Crystal, Space group, System, Method, Remark, Result
wurtzite AlN, P6_3mc, "C-for-N substitution (C_N), charge 0, spin 1/2, about Cs symmetry, nucleus: N with 4 Al at 1.89 to 1.92 Å, 3.08 Å from the atom with the most spin", r²SCAN on HSE06 geometries, -, ¹⁴N nuclear quadrupole coupling constant 0.46 MHz; net spin within the atom's Voronoi cell 0.064 electrons
gas-phase reaction Ge(OMe)2 → GeH(OMe) + HCHO, -, -, PBE0-D3(BJ), not checked against measurements, "298 K reaction enthalpy 198.5 kJ/mol; entropy of reaction, ΔS_rxn (T = 298 K, P = 1 bar) 147 J/(mol K)"
hydrolysis of the Sn–O bond in the SnO2 cluster model Sn(OH)3-OSn(OH)3 by H2O in aqueous solution, -, "4 further explicit waters, in pure water, hydrolysis", ωB97M-V/SMD//B3LYP-D4, "this method missed its lab check; the metal has fewer neighbors than in many solids, so may react far more easily than its film; the metal may hold too few waters; ωB97M-V's barriers on metals are below measured ones; forms with a further bridge, which can be much lower, were left out", gas-phase electronic contribution to ΔG‡ at 25 °C 11.4 kJ/mol; implicit solvation term in ΔG‡ (25 °C) 31.3 kJ/mol; vibrational zero-point term in the activation Gibbs energy at T = 25 °C -0.2 kJ/mol; ΔH_therm contribution to ΔG‡(25 °C) -2.0 kJ/mol; -TΔS term in the Gibbs free energy barrier at 25 °C 3.3 kJ/mol
Cu(111) (clean surface), -, "S atom (bonded to 3 O and C) of intact adsorbed MeSO3H, coverage 1.14 per nm²", RPBE ΔSCF on r²SCAN+rVV10 geometries, not checked against measurements, "core-level S 2p3/2 binding-energy shift (relative to S bonded to 3 O and C in gaseous MeSO3H, after adding the adsorbate-free surface's work function) -1.58 eV"